DFT results

At the r2SCAN+rVV10 level, amorphous Ti60Ta21Nb19 oxide (remark: a learned potential made the glass; this method failed its lab check; its conductivities tend to be low) shows a thermal conductivity (Allen-Feldman, 300 K) of 0.968 W/(m K) and a thermal diffusivity at 300 K of 0.390 mm²/s.